Zn<sub>13</sub>AgTi<sub>14</sub>O<sub>42</sub> (R3) by r2SCANh => theoretical maximum bandgap in the neighbourhood of the Fermi energy 2.804 eV, theoretical highest occupied to lowest unoccupied eigenvalue gap 0.000 eV, highest spin magnetic moment among all atomic sites 0.439 Bohr magnetons
ordered In<sub>0.5</sub>Ga<sub>0.5</sub>P<sub>0.5</sub>Sb<sub>0.5</sub> (P3m1), silicon-for-phosphorus substitution (Si<sub>P</sub>), dopant: Si, 11.1% by GGA-PBEsol => a 4.172 Å, lattice parameter c 7.124 Å, ⟨d<sub>NN</sub>⟩ (dopant site, 4-fold coordination) 2.489 Å, volume change per atom -0.491 %